Relaxed structures from a DFT study of the etch step CH3Cl(g) → CH3 (on 1 P) + Cl (on 1 Ga) (CH3Cl breaking its C-Cl bond) on bare GaP(110)

They can include metastable forms and reference structures, such as a clean host or a free molecule. Learned potentials proposed many of the starting structures, and made any amorphous part.

A slab (CClGa30H3P30), relaxed in r2SCAN+rVV10 with the first 24 atoms held:
65
Lattice="11.5331 0 0 0 10.8735 0 0 0 25" pbc="T T F"
P 1.923 1.507 6
P 5.767 1.509 6
P 9.61 1.507 6
P 1.922 6.945 6.001
P 5.767 6.945 6
P 9.611 6.945 6.001
Ga 0 0.376 6.609
Ga 3.845 0.375 6.609
Ga 7.688 0.375 6.609
Ga 0 5.812 6.609
Ga 3.845 5.813 6.609
Ga 7.689 5.813 6.609
Ga 1.923 2.694 8.055
Ga 5.767 2.695 8.055
Ga 9.611 2.694 8.055
P 0 4.058 8.123
P 3.844 4.06 8.124
P 7.689 4.06 8.124
Ga 1.922 8.131 8.055
Ga 5.767 8.131 8.055
Ga 9.611 8.131 8.055
P 0 9.496 8.125
P 3.844 9.496 8.125
P 7.689 9.496 8.125
Ga 0.002 0 10.048
Ga 7.686 0.001 10.047
P 1.923 1.379 10.044
P 5.764 1.378 10.044
P 9.611 1.376 10.044
Ga 0.001 5.441 10.043
Ga 3.843 5.439 10.046
Ga 7.69 5.443 10.042
P 1.923 6.821 10.048
P 5.766 6.819 10.047
P 9.612 6.822 10.047
Ga 3.843 10.87 10.056
Ga 1.92 2.681 12.039
Ga 5.762 2.691 12.029
Ga 9.613 2.697 12.025
P 0.002 4.055 11.958
P 3.839 4.052 11.963
P 7.688 4.052 11.953
Ga 1.932 8.138 12.038
Ga 5.755 8.138 12.033
Ga 9.612 8.137 12.036
P 0.003 9.498 11.977
P 3.845 9.512 11.982
P 7.686 9.496 11.975
Ga 0.01 0.383 13.492
Ga 7.697 0.39 13.476
Ga 3.831 5.8 13.481
Ga 7.696 5.795 13.469
Ga 11.527 5.802 13.475
Ga 3.853 0.293 13.635
P 1.923 1.52 14.093
P 5.781 1.525 14.081
P 9.617 1.516 14.088
P 1.912 6.934 14.09
P 5.769 6.916 14.075
P 9.607 6.937 14.089
Cl 3.803 9.698 15.803
H 6.095 9.169 15.916
C 5.443 9.781 16.535
H 5.744 10.824 16.555
H 5.349 9.368 17.534

A slab (CClGa30H3P30), relaxed in r2SCAN+rVV10 with the first 24 atoms held:
65
Lattice="11.5331 0 0 0 10.8735 0 0 0 25" pbc="T T F"
P 1.923 1.507 6
P 5.767 1.509 6
P 9.61 1.507 6
P 1.922 6.945 6.001
P 5.767 6.945 6
P 9.611 6.945 6.001
Ga 0 0.376 6.609
Ga 3.845 0.375 6.609
Ga 7.688 0.375 6.609
Ga 0 5.812 6.609
Ga 3.845 5.813 6.609
Ga 7.689 5.813 6.609
Ga 1.923 2.694 8.055
Ga 5.767 2.695 8.055
Ga 9.611 2.694 8.055
P 0 4.058 8.123
P 3.844 4.06 8.124
P 7.689 4.06 8.124
Ga 1.922 8.131 8.055
Ga 5.767 8.131 8.055
Ga 9.611 8.131 8.055
P 0 9.496 8.125
P 3.844 9.496 8.125
P 7.689 9.496 8.125
Ga 0.002 0.001 10.047
Ga 7.687 -0.001 10.048
P 1.925 1.378 10.044
P 5.766 1.378 10.044
P 9.61 1.377 10.044
Ga 3.846 5.439 10.046
Ga 7.688 5.442 10.044
Ga 11.532 5.442 10.041
P 1.923 6.819 10.047
P 5.766 6.821 10.048
P 9.61 6.822 10.047
Ga 3.846 10.87 10.057
Ga 1.926 2.692 12.028
Ga 5.769 2.68 12.038
Ga 9.609 2.697 12.026
P 0.001 4.052 11.952
P 3.85 4.052 11.963
P 7.687 4.055 11.958
Ga 1.933 8.138 12.033
Ga 5.757 8.138 12.038
Ga 9.61 8.137 12.036
P 0.002 9.496 11.974
P 3.843 9.512 11.983
P 7.685 9.498 11.977
Ga 7.678 0.383 13.492
Ga 11.524 0.389 13.476
Ga 3.858 5.799 13.481
Ga 7.694 5.802 13.476
Ga 11.526 5.795 13.469
Ga 3.835 0.294 13.635
P 1.906 1.527 14.08
P 5.766 1.52 14.093
P 9.604 1.516 14.088
P 1.92 6.915 14.075
P 5.777 6.935 14.09
P 9.615 6.937 14.089
Cl 3.886 9.716 15.809
H 1.64 9.044 16.026
H 1.874 10.786 16.443
C 2.25 9.774 16.553
H 2.381 9.507 17.596
